Compound  Space group  System  Method  Remark  Result  experimental value
CdS  P4₂/mnm  -  r2SCAN meta-GGA  -  static εr 8.5  CdS (P63mc): static permittivity 9.4
HgZn₃Se₂Te₂  R3m  +2% [1-100] uniaxial strain  r2SCAN+D3(BJ)  -  strain energy Es 1.949 meV atom⁻¹; uniaxial stress σ (positive in tension) 1.176 GPa  -
BeCdSi₂P₄  I-4  -  DFT (PBEsol)  -  static εr 12.4  -
wurtzite MgSe  P63mc  +0.75% uniaxial strain along [1-100]  r2SCAN+D3(BJ)  -  calculated smallest direct gap 3.353 eV  unstrained MgSe (zinc blende, F-43m): band gap 4.05 eV (300 K)
Sr₆HfO₈  Fm-3m  -  r2SCAN meta-GGA  without LO-TO splitting  highest-frequency Γ mode without LO–TO splitting 581 cm⁻¹  -
Sr₂RuH₆  Fm-3m  +3% (001) biaxial strain  r2SCAN+D3(BJ)-ATM  -  static εr 10.4  -
β-Sn  I4₁/amd  -  vdW-DF3-opt2  -  mean density of states in a window of roughly ±0.4 eV centred on EF 0.517 states/eV per atom  -
GaAl₃N₂Sb₂  P-4m2  -  HSE06 hybrid DFT  -  calculated band gap Eg 0.00 eV  -
TiSnTe₄  P3m1  +0.75% (0001) biaxial strain  r2SCAN+rVV10  -  cell volume per atom 30.6 A^3/atom  -
Hf₂TaC₃  I4/mmm  -  DFT (PBEsol)  -  incompressibility 280 GPa  -
TiCuIn  P6₃/mmc  -  vdW-DF-C09  -  formation energy -0.10 eV atom⁻¹  -
VAu  P4/nmm  in the TiAu lattice  DFT (PBEsol)  without LO-TO splitting  highest-frequency Γ mode without LO–TO splitting 202 cm⁻¹  -
Hf₂CrIn  P4/mmm  +2.4% [100] uniaxial strain  DFT (PBEsol)  -  calculated band gap Eg 0.00 eV  -
FeIr5  Cmmm  +2.4% uniaxial strain along [100], other dimensions held  PET-OMat-S (machine-learned potential)  -  Γ-point frequency of the computational cell's topmost phonon branch 199.4 cm⁻¹; strain energy Es 9.839 meV atom⁻¹; uniaxial stress σ (positive in tension) 9.472 GPa  -
GdCuOSe  P4/nmm  +2.25% axial strain along [100] at fixed cross-section  r2SCAN meta-GGA  -  largest atomic spin magnetic moment 6.913 Bohr magnetons; strain energy Es 4.703 meV atom⁻¹; uniaxial stress σ (positive in tension) 3.933 GPa  -
CaIr2SiGe  I4mm  -1% biaxial strain in the (100) plane  r2SCAN meta-GGA  without LO-TO splitting  highest-frequency Γ mode without LO–TO splitting 420 cm⁻¹  -